Q: What does DFT (PBE) give for CrKCl$_{3}$ [Pnma]?
A: The magnetic moment is 0.80 μB/atom.

Q: What does r2SCAN meta-GGA give for YAlSi [Cmcm]?
A: The magnetic moment is 0.00 μB/atom.

Task: estimate the r2SCAN+rVV10 result for ScMn$_{2}$RbS$_{4}$ [Cmme].
Answer: magnetic moment 0.00 μB/atom

Task: estimate the r2SCAN meta-GGA result for Ir$_{2}$CaP$_{2}$ [I4/mmm].
Answer: magnetic moment 0.00 μB/atom

Q: What does r2SCAN meta-GGA give for cubic perovskite MoPbO$_{3}$ [Pm$\bar{3}$m]?
A: The magnetic moment is 0.00 μB/atom.

Task: estimate the r2SCAN meta-GGA result for Ba2LuBeO3(BO3) [Cm].
Answer: magnetic moment 0.00 μB/atom

Task: estimate the r2SCAN+U result for VNbCrO$_{6}$ [Cmmm].
Answer: magnetic moment 0.44 μB/atom

Task: estimate the r2SCAN meta-GGA result for CoScC$_{2}$ [Cc].
Answer: magnetic moment 0.00 μB/atom